Calculated properties

Formula & Space group & Case & Theory & Remark & Result \\
\hline
MoSn2 (0001) surface & P6222 & outermost layer 2 Sn, subsurface Sn & r2SCAN & - & electron work function 4.54 eV \\
Co2TiSi (100) surface & Fm-3m & outermost layer half a layer of Co, subsurface TiSi & r2SCAN & - & local magnetic moment of the topmost Co atoms 1.10 Bohr magnetons \\
LaMgAg (0001) surface & P-62m & outermost layer La3Ag, subsurface Mg3Ag2 & r2SCAN & - & electron work function 2.76 eV \\
Ba8In8O19 & Cm & F atom occupying an O lattice site (F_O), site 4b at 0.28 0.39 0.22, in the growth that favours it most & r2SCAN with HSE06 band edges & further charges may be stable & defect formation energy of the +1 charge state for EF at the valence band edge -0.97 eV; defect formation energy of the -1 charge state for EF at the valence band edge 3.33 eV \\
B-type Er2SiO5 (001) surface & - & outermost layer Er, subsurface O, O, O, Er and 2 O & r2SCAN & 4f levels left out & occupied surface-state level above the bulk VBM 0.20 eV; energy of the lowest unoccupied surface state below the CBM 0.59 eV; half the trace of the surface stress tensor (tensile positive) 0.0 N/m \\
pyroxene-type BiGaO3 (100) surface & - & outermost layer half a layer of O, subsurface O and BiGa, from the bulk band edges & HSE06 & - & EA 3.25 eV \\
Sr2Zn2O2SeS & P3m1 & vacant Sr site (Va_Sr), site 1b at 1/3 2/3 0.49 & r2SCAN with HSE06 band edges & - & unpaired-spin count for q = -1 1; unpaired-spin count for q = -2 0.00 \\
CdGeN2 & I-42d & O atom occupying a N lattice site (O_N) & HSE06 & - & donor level (+/0) above Ev 2.01 eV; donor level (+/0) below Ec 0.02 eV \\
Ca6GaN5 & P63/mcm & Mg on Ga's site, in the growth that favours it most & r2SCAN with HSE06 band edges & further charges may be stable & E_form (EF at midgap) 1.62 eV \\
KV4O8 & I4/m & - & r2SCAN & - & magnetization 0.41 T; P(EF) 100 % \\
Hf0.625Sn0.375O2 & Pbcn & random alloy & HSE06 & - & calculated band gap with SOC 5.04 eV \\
Al2Se3 & Cc & Ti atom occupying an Al lattice site (Ti_Al), site 4a at 0.03 0.25 0.5, in the growth that favours it most & r2SCAN+rVV10 with HSE06 band edges & - & E_form (EF at midgap) 1.18 eV \\